First-principles data

Within GW (G₀W₀@r²SCAN), a freestanding sheet of Sb6S4Se2Te3 in #8 (1 layer) is found to have a theoretical Eg^dir of 1.396 eV.
CaLaAsSe in R3m was studied in DFT-HSE06, where its theoretical Eg^dir equals 1.819 eV and its hole effective mass (harmonic mean over directions) equals 0.637 m₀.